Simulation summary

[r²SCAN+rVV10] trigonal GaSiPS (#156): layer thickness between outermost atomic planes = 4.45 angstrom, layer strain upon isolation from the bulk = 0.0 %, d_interlayer (bulk) = 7.76 angstrom, shortest interatomic distance between layers = 3.89 angstrom
[r²SCAN+rVV10] TbHoO2Br2 (P4mm) (remark: 4f levels left out): energy above the convex hull = 1 meV atom⁻¹, calculated density = 7.16 g/cc
[r2SCAN] orthorhombic Ta2C (001) surface (#62), terminated by a half-occupied layer of Ta over C, C and 4 Ta: specific surface energy = 3.7 J/m²
[r2SCAN] tetragonal Pm2Ni3OsGe4 (#115), neutral Pm-site vacancy (VPm), Pm-rich: formation energy before relaxation = 4.58 eV, change in total magnetic moment excluding 4f moments = 0.0 μ_B